{"compound": "AgSnSb2", "space_group": "Cmmm, No. 65", "method": "PET-MAD-S 1.6 (machine-learned potential)", "frequency of the lowest Γ-point optical mode (negative values denote imaginary frequencies) [cm-1]": 20.66}
{"compound": "PdTeSe", "space_group": "P3m1, No. 156", "method": "DFT-PBEsol", "in-plane ρ0 × λ (⊥ c) [10⁻¹⁶ Ω m²]": 12.09, "out-of-plane (c-axis) ρλ product [10⁻¹⁶ Ω m²]": 15.93}
{"compound": "antimony sulfide", "space_group": "P-1, No. 2", "method": "DFT (LDA)", "remark": "doubtful: it includes the strain energy of another functional's geometry", "E_f [eV/atom]": -0.26, "experimental value": "Sb2S3 (Pnma): formation enthalpy -36 kcal/mol (298 K)"}
{"compound": "CsAcSeS", "space_group": "P2/m, No. 10", "method": "DFT-PBEsol", "incompressibility [GPa]": 34}